The (0001) surface plane of BiAlTeO6 (P-31c, trigonal) was studied in r2SCAN+rVV10, where its surface energy equals 1.01 J/m².
K2Mn3F8 (C2/m, monoclinic) was studied in r2SCAN+U, where its formation energy equals -2.97 eV per atom.
Na2SrO2 (P-3m1, trigonal) was studied in r2SCAN+rVV10, where its volume equals 14.9 Å³ per atom.
CaCd4O5 (P-6m2) was studied in DFT-r2SCAN, where its electrons' distance to the next band at their edge equals 1.03 eV, its holes' least distance to the next band, among the states near their edge equals 0.07 eV, its hole mass in the lightest direction equals 0.62 mₑ, its hole mass in the heaviest direction equals 3.16 mₑ, its distance from the holes' edge to the other spin's equals 0.00 eV and its holes' distance to the next band at their edge equals 0.18 eV.
Ca5Sb3 (P63/mcm, hexagonal) was studied in r2SCAN+rVV10, where its mean energy of a set of vacancies equals 1.23 eV.
RbAlH2 (Cmcm, orthorhombic) was studied in r2SCAN+rVV10, where its volume equals 20.9 Å³ per atom.
Within RPBE, the (100) surface plane of TiN (remark: on (100), next to N and Ti) is found to have a barrier to splitting gaseous H2 in RPBE of 1.041 eV, a transition-state energy for splitting H2 in RPBE of 1.04 eV and an energy of H2's fragments side by side in RPBE of 0.97 eV.
Within r2SCAN+rVV10, the (111) surface of ZnP (Pbca) (remark: about 0.3 eV more on a face of like energy) is found to have a semilocal electron affinity of 3.32 eV and a semilocal ionisation energy of 4.31 eV.
Tm2GeO5 (Pnma, orthorhombic) was studied in DFT-r2SCAN, where its volume equals 12.5 Å³ per atom.
The (001) surface of TiNb2O7 (P1) was studied in DFT-r2SCAN, where its surface energy equals 0.63 J/m².
Within DFT-HSE06, ZnGeSbAs (Cc, monoclinic) is found to have a complexity factor of the holes in HSE06 of 1.1, a hole mass in HSE06, in the lightest direction of 0.13 mₑ, a hole mass in HSE06, in the heaviest direction of 0.48 mₑ, a least vertical distance from the holes' band to the next, near its edge, in HSE06 of 0.06 eV, an assured complexity factor of the holes in HSE06 of 1.1 and an assured density-of-states mass of the holes in HSE06 of 0.24 mₑ.
Within DFT-r2SCAN, TlF3 (Pnma, orthorhombic) is found to have a bulk modulus of 74 GPa.
Within DFT-r2SCAN, the (001) surface plane of KAsO3 (P-1, triclinic) is found to have an ionization energy of 6.98 eV.
MnFe3Al2 (Cmmm, orthorhombic) was studied in DFT-r2SCAN, where its volume equals 12.7 Å³ per atom.
CuMg17Zn9O27 (Cm, monoclinic) was studied in DFT-r2SCAN, where its computed band gap equals 0.78 eV.
Within BEEF-vdW, Gd3BiO3 (C2/m, monoclinic) (compare: mixture) is found to have a formation energy in BEEF-vdW of -2.765 eV per atom, a spread of the formation energy over BEEF-vdW's ensemble of 0.221 eV per atom, a spread of the energy above the mixture of its competing phases of 10 meV per atom and a share of the ensemble in which it lies below the mixture of its competing phases of 75 %.